Simulation summary

r2SCAN predicts that the Mn-Fe-Pd compound Mn5Fe2Pd7 (space group P4/mmm) (cell parameters taken from Mn5Fe2Ni7) has a DOS within ~0.4 eV of EF of 0.560 states/eV per atom, a spin polarization near the Fermi level of -61.32 % and a highest spin magnetic moment among all atomic sites of 3.973 μ_B.
r2SCAN predicts that lutetium copper sulfide (Lu2Cu2S5) (space group P42/m) has a DOS within ~0.4 eV of EF of 0.292 states/eV per atom.
LDA predicts that the Hf-Ta-Fe compound HfTaFe4 (space group P-3m1) has a DOS within ~0.4 eV of EF of 1.334 states/eV per atom, a spin polarization near the Fermi level of -9.34 % and a highest spin magnetic moment among all atomic sites of 1.417 μ_B.
HSE06 gives La2Fe17 (space group R-3m) (+2% biaxial strain in the (0001) plane, other dimensions held) a DOS within ~0.4 eV of EF of 0.431 states/eV per atom, a spin polarization near the Fermi level of -40.48 % and a highest spin magnetic moment among all atomic sites of 3.077 μ_B.
HSE06 predicts that the V-Cr-Mo compound V8CrMo3 (space group C2/m) has a DOS within ~0.4 eV of EF of 0.842 states/eV per atom.
N12 gives Y2FeCoGe4 (space group P1) a DOS within ~0.4 eV of EF of 0.582 states/eV per atom.
TM predicts that Mo5Ni6Al (space group Immm) (on the lattice of Fe5Ni6Al) has a DOS within ~0.4 eV of EF of 0.800 states/eV per atom.
r2SCAN gives ZnWSe4 (space group P21212) a DOS within ~0.4 eV of EF of 0.438 states/eV per atom.